First-principles data

We ran LAK on r2SCAN geometries on an O atom (bonded to 2 Ga and 1 Zn; 3.89 Å from the defect) at interstitial H (charge -1; as H on metal; nearest metals Ga at 1.6 Å, Zn at 1.8 Å, Ga at 2.9 Å, Ga at 3.2 Å and Zn at 3.2 Å) in amorphous Ga-Zn oxide (Ga:Zn = 2:1) (remark: such values missed their lab check; a learned potential made the glass; usually not the lowest form at this charge) and found that its quadrupole coupling C_Q of ¹⁷O is 4.38 MHz.

When an O atom (bonded to 1 In and 2 Ga; 3.87 Å from the defect) at interstitial H (charge -1; as a hydroxyl; nearest metals Ga at 2.3 Å, Ga at 2.4 Å, Ga at 2.6 Å, Ga at 3.0 Å and In at 3.3 Å) in amorphous In-Ga oxide (In:Ga = 1:2) is calculated with r2SCAN (remark: such values missed their lab check; a learned potential made the glass; metals trap two of the electrons, and in HSE06 such forms are almost never as stable as charge +1), the quadrupole coupling C_Q of ¹⁷O is 4.46 MHz and the field-gradient asymmetry η is 0.87.

We ran HSE06 on r2SCAN geometries on an O atom (bonded to 1 In, 1 Ga and 2 Zn; 3.38 Å from the defect) at an O vacancy holding one H (charge -1; as H on metal; the missing O was bonded to 4 Zn; nearest metals Zn at 1.8 Å, Zn at 1.9 Å, Zn at 2.1 Å, Zn at 2.1 Å and Ga at 3.5 Å) in amorphous oxide with a metal composition of In:Ga:Zn = 5:1:6 (remark: such values missed their lab check; a learned potential made the glass; it may ionize in a larger cell; metals trap two of the electrons, and in HSE06 such forms are almost never as stable as charge +1) and found that its quadrupole coupling C_Q of ¹⁷O is -1.49 MHz.

When an O atom (bonded to 1 In and 2 Zn; to 2 In and 2 Zn without the defect; 3.13 Å from the defect) at an O vacancy holding one H (charge -1; as H on metal; the missing O was bonded to 1 In and 2 Zn; nearest metals Zn at 1.8 Å, In at 2.4 Å, Zn at 2.4 Å, In at 3.4 Å and Zn at 3.7 Å) in amorphous In-Zn oxide (In:Zn = 1:1) is calculated with r2SCAN (remark: such values missed their lab check; a learned potential made the glass; it may ionize in a larger cell; metals trap two of the electrons, and in HSE06 such forms are almost never as stable as charge +1), the quadrupole coupling C_Q of ¹⁷O is 4.63 MHz and the field-gradient asymmetry η is 0.50.

We ran HSE06 on r2SCAN geometries on an O atom (bonded to 2 In and 1 Zn; to 3 In and 1 Zn without the defect; 2.45 Å from the defect) at interstitial H (charge +1; as a hydroxyl; nearest metals In at 2.7 Å, Zn at 2.7 Å, In at 2.8 Å, In at 2.9 Å and In at 3.2 Å) in amorphous In-Zn-O with In:Zn = 5:1 (remark: such values missed their lab check; a learned potential made the glass; includes a lasting rearrangement of the glass) and found that its quadrupole coupling C_Q of ¹⁷O is 4.68 MHz.

When an O atom (bonded to 1 In and 2 Ga; 2.93 Å from the defect) at an O vacancy holding one H (charge +1; as H on metal; the missing O was bonded to 1 In, 1 Ga and 1 Zn; nearest metals Ga at 1.7 Å, In at 2.0 Å, Zn at 3.2 Å, Ga at 3.2 Å and In at 3.7 Å) in amorphous In-Ga-Zn oxide (In:Ga:Zn = 3:2:1) is calculated with LAK on r2SCAN geometries (remark: such values missed their lab check; a learned potential made the glass; includes a lasting rearrangement of the glass), the quadrupole coupling C_Q of ¹⁷O is 5.11 MHz.

We ran LAK on r2SCAN geometries on an O atom (bonded to 2 In and 2 Zn; 2.17 Å from the defect) at an O vacancy holding two H (charge +2; as one H on metal and a hydroxyl; the missing O was bonded to 4 In; nearest metals In at 2.2 Å, In at 2.2 Å, In at 2.5 Å, Zn at 3.0 Å and In at 3.1 Å) in amorphous oxide with a metal composition of In:Ga:Zn = 2:1:3 (remark: such values missed their lab check; a learned potential made the glass; includes a lasting rearrangement of the glass) and found that its quadrupole coupling C_Q of ¹⁷O is -2.21 MHz.

We ran r2SCAN with semicore states on an O atom (bonded to 3 Ga at 1.84 to 2.02 Å) in amorphous Ga-Zn oxide (Ga:Zn = 5:1) (defect-free, quenched sample 5) (remark: such values missed their lab check; a learned potential made the glass) and found that its quadrupole coupling C_Q of ¹⁷O is 4.40 MHz.